DFT results

triclinic Ca2Co11O22 (No. 2) / r2SCAN+U / highest magnetic moment on any atom: 1.02 Bohr magnetons / magnetisation μ_0M: 0.00 T / energy gain of the FM state over the most stable alternative spin configuration: -20 meV per magnetic atom
(20-21) Föppl-structure lithium peroxide surface / r2SCAN+rVV10 (remark: may be polar) / surface energy per unit area: 1.11 J/m²